DFT results

Compound & Symmetry & Case & Method & Result \\
\hline
tetragonal Zn2Pt6Li & P42/mnm, no. 136 & - & DFT-r2SCAN & density 16.80 g/cm³; energy above competing phases 55 meV/atom; cohesive energy 4.73 eV/atom; states at Fermi level 0.35 per eV per atom \\
B3 BeTe(110) & - & - & band alignment in G0W0 (on r2SCAN's bands) & ionisation energy by G0W0 6.40 eV; electron affinity by G0W0 3.17 eV \\
tetragonal CdHgTe2 & P-4m2, no. 115 & temperature: 300 & r2SCAN+rVV10 & lattice thermal conductivity along c at 300 K by the Boltzmann equation in r2SCAN 0.79 W/(m K) \\
tetragonal Cu2Sr3O6 & I4/mmm, no. 139 & - & DFT-r2SCAN & shear modulus 61 GPa; Young's modulus 156 GPa \\